[PBEsol on r2SCAN geometries] bare Si(100) p(2x2) slab with tilted dimers, one impact of a neutral 15 eV Ar atom, arriving at 90° to the surface plane, directed at a point 0.1 Å from the highest silicon atom, line of approach 0.10 Å from top Si and 1.82 Å from Si 1.4 Å down from the top, target at 0 K, as the force on the impinging particle reaches its maximum (remark: not checked against measurements; one trajectory, not a mean): potential energy change ΔE_pot from the resting slab and far-off projectile = 5.33 eV